Calculated properties

At the r2SCAN level, a Ga4NP2Sb(11-20) slab (P3m1, trigonal) (3.8 Å film) shows an electron affinity (EA) of 3.5 eV.
According to r2SCAN, a KLiMnCl6(11-20) slab (P312, trigonal) (12.5 Å film) (remark: doubtful: the cell's symmetry or starting geometry may have kept it from a lower structure) has an electron affinity (EA) of 7.1 eV.
According to HSE06, a Bi3GaO6(001) slab (P21/c, monoclinic) (4.1 Å film) (remark: doubtful: the cell's symmetry or starting geometry may have kept it from a lower structure) has an electron affinity (EA) of 2.6 eV.
According to r2SCAN, an In2Al3P5(100) slab (C2, monoclinic) (4.4 Å film) has an electron affinity (EA) of 4.0 eV.